First-principles data

## TiCo2Ga (space group Fm-3m), +4.5% biaxial strain in the (001) plane
DFT-r2SCAN results
frequency of the lowest Γ-point optical mode (negative values denote imaginary frequencies): 192.2 cm-1

## C₂N₂Nb₃Ti (space group Pmm2)
PET-OMat-S (machine-learned potential) results
frequency of the lowest Γ-point optical mode (negative values denote imaginary frequencies): 107.5 cm-1

## ordered AlP₀.₈As₀.₂ (space group I4̄)
PET-OMat-S (machine-learned potential) results
frequency of the lowest Γ-point optical mode (negative values denote imaginary frequencies): 137.3 cm-1
lattice thermal conductivity at room temperature, averaged over x, y and z: 38.58 W/m·K
κ_lat ⊥ c at room temperature: 39.30 W/m·K
c-axis lattice thermal conductivity at room temperature: 37.16 W/m·K
isotopically pure lattice thermal conductivity κ_pure at room temperature, averaged over x, y and z: 38.58 W/m·K

## MoSi₄Ti₂V (space group Pmm2)
DFT-PBEsol results
frequency of the lowest Γ-point optical mode (negative values denote imaginary frequencies): 120.1 cm-1
e-ph coupling constant: 0.507
electronic mean free path ℓ at room temperature: 6.318 nm

## ScZn₂ (space group P3̄m1)
PET-OMAD-S (machine-learned potential) results
frequency of the lowest Γ-point optical mode (negative values denote imaginary frequencies): 93.85 cm-1

## AlGa₃P₃Sb (space group Amm2)
MACE-MPA-0 (machine-learned potential) results
frequency of the lowest Γ-point optical mode (negative values denote imaginary frequencies): 60.08 cm-1

## AlInN₄Sc₂ (space group R3m)
DFT-r2SCAN results
frequency of the lowest Γ-point optical mode (negative values denote imaginary frequencies): 115.2 cm-1

## H₂ILa (space group R3̄m), [112̄0], [11̄00] shear strain component = +1.5%
HSE06+D3(BJ) results
frequency of the lowest Γ-point optical mode (negative values denote imaginary frequencies): 38.89 cm-1

## alpha-copper(I) gallium oxide, under 10 GPa
DFT-r2SCAN results
frequency of the lowest Γ-point optical mode (negative values denote imaginary frequencies): 130.5 cm-1
average electronic part of the relative permittivity: 5.579
direction-averaged n(0): 2.362
ne − no: -0.344

## HfS₅SeSn₂ (space group Cm)
rVV10 results
frequency of the lowest Γ-point optical mode (negative values denote imaginary frequencies): 33.01 cm-1

## HfRuIrAl (space group F-43m), +1% uniaxial strain along [111]
DFT-PBEsol results
frequency of the lowest Γ-point optical mode (negative values denote imaginary frequencies): 168.9 cm-1

## InTi₃Zn₂ (space group Cmmm)
DFT-r2SCAN results
frequency of the lowest Γ-point optical mode (negative values denote imaginary frequencies): 127.8 cm-1

## CGe₄Si₅ (space group R3m), -1% [0001] uniaxial strain
DFT-PBEsol results
frequency of the lowest Γ-point optical mode (negative values denote imaginary frequencies): 59.12 cm-1

## Hg₅Se₄Te₂Zn (space group P3m1)
PBEsol+D3 results
frequency of the lowest Γ-point optical mode (negative values denote imaginary frequencies): 13.78 cm-1

## K₂LiSb (space group F4̄3m)
DFT-PBEsol results
frequency of the lowest Γ-point optical mode (negative values denote imaginary frequencies): 89.42 cm-1
ne − no: 0.000

## NaAuTe (space group F-43m)
optB88-vdW results
frequency of the lowest Γ-point optical mode (negative values denote imaginary frequencies): 87.16 cm-1